When the reaction Si2H6(g) → Si2H5* + H* (dissociative adsorption) at neighbouring atoms of two dimers in one row (bare Si and bare Si) on clean Si(001)-2×1 (2.36 nm² cell) is calculated with HSE06-D3(BJ)//r2SCAN+rVV10 (remark: not checked against measurements), the adsorption energy before reaction, E(adsorbed) − E(separated) is -0.83 eV and the energy change on going from the separated reactants to the product is -2.30 eV.
When the reaction N-H* + Hf(MeCp)2Me(OMe) → N-Hf(MeCp)2(OMe)* + CH4 (first ligand exchange) on β-Si3N4(0001) substrate with reactive-site densities of 6.0 NH2/nm² and 6.0 NH/nm² (surface supercell of 1.50 nm²) is calculated with r2SCAN+rVV10 (remark: not checked against measurements), the adsorption energy before reaction, E(adsorbed) − E(separated) is -0.77 eV, the ΔE_rxn from the separated reactants to the separated products is -1.18 eV, the reaction energy ΔE, separated reactants → separated products, at the most favorable site found is -1.37 eV, the E(adsorbed products) − E(separated reactants), before desorption is -1.34 eV and the desorption energy of the volatile product is 0.17 eV.
We ran ωB97M-V//r2SCAN+rVV10 on the etch step (*O)3Si(OH) + COF2(g) → (*O)3SiF + COF(OH)(g) (COF2 replacing OH) on amorphous SiO2 with a surface OH concentration of 4.1 × 10¹⁴ cm⁻² (one Si at the site coordinated before the step to O at 1.59, 1.61, 1.64 and 1.65 Å, 1.45 nm² simulation cell) (remark: not checked against measurements; one patch of a glass that a learned potential made; one site of one small amorphous model; the surface is metastable, as it has a lower form) and found that its E_ads of the reactant prior to reaction (more negative = stronger binding) is -0.47 eV, its ΔE_rxn (separated reactants → separated products) is -0.71 eV, its energy of the adsorbed products relative to the separated reactants, before desorption is -1.08 eV and its energy to desorb the gaseous product is 0.37 eV.
We ran r2SCAN+rVV10 on the reaction O-HfI3* + H2O → O-HfI2(OH)* + HI (co-reactant's ligand exchange; following O-H* + HfI4 → O-HfI3* + HI; the grafted Hf is bonded to two O and one OH of the surface) on hydroxylated monoclinic-phase HfO2 (-111), OH site density 2.3 per nm² terminal plus 2.3 per nm² bridging (surface supercell of 1.31 nm²) (remark: not checked against measurements) and found that its adsorption energy before reaction, E(adsorbed) − E(separated) is -1.75 eV, its ΔE_rxn from the separated reactants to the separated products is 0.19 eV, its reaction energy ΔE, separated reactants → separated products, at the most favorable site found is 0.03 eV, its E(adsorbed products) − E(separated reactants), before desorption is -0.39 eV and its desorption energy of the volatile product is 0.57 eV.
When the reaction MoO2Cl2 → MoO2Cl* + Cl* (dissociative adsorption) on β-Ga2O3(010), bare (surface supercell of 1.37 nm²) is calculated with r2SCAN+rVV10 (remark: not checked against measurements), the adsorption energy before reaction, E(adsorbed) − E(separated) is -3.33 eV, the energy change on going from the separated reactants to the product is -3.45 eV and the best-site reaction energy, separated reactants to product (best of the sites found) is -4.66 eV.
When the reaction Si2H6(g) → SiH3* + SiH3* (dissociative adsorption) at the two atoms of one dimer (bare Ge and bare Ge) on otherwise H-passivated Si(001)-2×1 surface (surface supercell of 2.36 nm²) is calculated with rev-vdW-DF2//r2SCAN+rVV10 (remark: not checked against measurements), the adsorption energy before reaction, E(adsorbed) − E(separated) is -0.39 eV and the energy change on going from the separated reactants to the product is -1.96 eV.
We ran HSE06-D3(BJ)//r2SCAN+rVV10 on the reaction SiH3CH3(g) → SiH2CH3* + H* (dissociative adsorption) at two bonded surface atoms (bare Ge and bare Ge) on Ge(110) with H termination away from the reaction site (surface supercell of 1.36 nm²) (remark: not checked against measurements) and found that its adsorption energy before reaction, E(adsorbed) − E(separated) is -0.55 eV and its energy change on going from the separated reactants to the product is -1.82 eV.
We ran RPBE//r2SCAN+rVV10 on the etch step CH3F(g) → CH3 (on 1 O) + F (on 2 In) (CH3F breaking its C-F bond) on pristine bixbyite In2O3(111) (in-plane cell area of 1.78 nm²) (remark: not checked against measurements) and found that its E_ads = E(surface + reactant) − E(surface) − E(reactant) is -0.17 eV and its E_rxn (product minus isolated reactants) is -1.34 eV.
We ran rev-vdW-DF2//r2SCAN+rVV10 on the reaction N-H* + AlBr3 → N-AlBr2* + HBr (first ligand exchange) on AlN(10-10) surface with every top-layer Al capped by one NH2 and every top-layer N capped by one H (surface supercell of 0.93 nm²) (remark: not checked against measurements) and found that its adsorption energy before reaction, E(adsorbed) − E(separated) is -2.16 eV, its ΔE_rxn from the separated reactants to the separated products is -0.93 eV, its reaction energy ΔE, separated reactants → separated products, at the most favorable site found is -1.37 eV, its E(adsorbed products) − E(separated reactants), before desorption is -2.23 eV and its desorption energy of the volatile product is 1.30 eV.
We ran RPBE//r2SCAN+rVV10 on the reaction SiMe3(NMe2) → SiMe3* + NMe2* (dissociative adsorption) on bare Cu(100) surface (surface supercell of 1.01 nm²) (remark: not checked against measurements) and found that its adsorption energy before reaction, E(adsorbed) − E(separated) is 0.67 eV and its energy change on going from the separated reactants to the product is 1.35 eV.
When the reaction SiMe3Cl → SiMe3* + Cl* (dissociative adsorption) on bare α-Al2O3(0001) (1.37 nm² cell) is calculated with rev-vdW-DF2//r2SCAN+rVV10 (remark: not checked against measurements), the adsorption energy before reaction, E(adsorbed) − E(separated) is -1.00 eV, the energy change on going from the separated reactants to the product is -1.56 eV and the best-site reaction energy, separated reactants to product (best of the sites found) is -1.85 eV.
When the etch step (*C)3SiH + H2O(g) → (*C)2SiH(OH) + *CH (H2O breaking the Si-C back bond) on 4H-SiC(0001), with one H on each top Si atom (0.98 nm² cell) is calculated with rev-vdW-DF2//r2SCAN+rVV10 (remark: not checked against measurements; on the hexagonally stacked one of this polytype's two terraces), the E_ads = E(surface + reactant) − E(surface) − E(reactant) is -0.09 eV and the E_rxn (product minus isolated reactants) is 1.01 eV.